| Compound | System | Functional | Remark | Lower limit of log10 of the uptake rate on Ru(0001) over that on SiO2 (250 °C) | Upper limit of log10 of the uptake rate on Ru(0001) over that on SiO2 (250 °C) |
|---|---|---|---|---|---|
| clean ruthenium (0001) versus OH-terminated amorphous SiO2 (4.1 OH/nm²) | initial uptake of tricarbonyl(trimethylenemethane)ruthenium after the inhibitor 1,2,4-triazole (100 Pa; a full layer wherever it stays), partial pressure of the precursor: 10 Pa | transition-state theory on optB88-vdW//r²SCAN+rVV10 (no better than guessing on published processes) | r2SCAN+rVV10 missed its lab check on sticking probabilities; first steps on ideal surfaces, not a film's selectivity; one patch of a glass that a learned potential made; the limits are for a further step that takes 1 s or no time; the reference surface relaxed to a lower form; the slab has a lower form; this approach missed its lab check on selectivity; uptake on Ru(0001) may be too high | -3.4 | -1.1 |